First-principles data

NiScRhO₅ (nickel scandium rhodium oxide) in P2₁/c by r2SCAN+U => volume 11.0 Å³/atom